DFT results

orthorhombic magnesium silicon nitride, (100)-oriented surface, 8.0 Å film
functional: PET-OMat-S+D3(BJ) (machine-learned potential)
specific surface energy: 2.31 J m⁻²

hexagonal Ni3Sn, (0001)-oriented surface, 10.5 Å film
functional: DFT (PBE)
remark: doubtful: it includes the strain energy of another functional's geometry
specific surface energy: 1.31 J m⁻²

CoAgAl2 [P4/mmm], (110) surface, 4.0 Å film
functional: MACE-MPA-0 (machine-learned potential)
specific surface energy: 1.43 J m⁻²

TiCoBi [F-43m], (110) surface, 10.5 Å film
functional: r2SCAN meta-GGA
specific surface energy: 1.55 J m⁻²

WC-type niobium mononitride [No. 187], (11-20)-oriented surface, 8.8 Å film
functional: DFT (PBE)
remark: doubtful: it includes the strain energy of another functional's geometry
specific surface energy: 2.97 J m⁻²

rutile titania, (100)-oriented surface, 9.2 Å film
functional: DFT-LDA
specific surface energy: 1.17 J m⁻²
experiment: TiO2 (rutile, P42/mnm): mean surface energy = 2.2 J/m² (anhydrous surface)

Bi2Sb2SeTe5 [No. 8], (010)-oriented surface, 6.4 Å film
functional: DFT (PBE)
specific surface energy: 0.33 J m⁻²

FeB-type titanium monosilicide, (001)-oriented surface, 10.0 Å film
functional: DFT (PBEsol)
remark: doubtful: it includes the strain energy of another functional's geometry
specific surface energy: 2.70 J m⁻²

Ga2S3 [Imm2], (100) surface, 12.6 Å film
functional: PET-MAD-S 1.6 (machine-learned potential)
specific surface energy: 0.45 J m⁻²

L12 PdAu3 [Pm-3m], (111) surface, 9.3 Å film
functional: PET-MAD-S 1.6 (machine-learned potential)
specific surface energy: 1.07 J m⁻²

ordered Ga0.5Al0.5Sb [No. 26], (010)-oriented surface, 7.6 Å film
functional: PBE+D3(BJ)
remark: doubtful: it includes the strain energy of another functional's geometry
specific surface energy: 0.68 J m⁻²

ordered Si1.5Sn0.5C [No. 156], (11-20)-oriented surface, 3.5 Å film
functional: r2SCAN meta-GGA
specific surface energy: 0.70 J m⁻²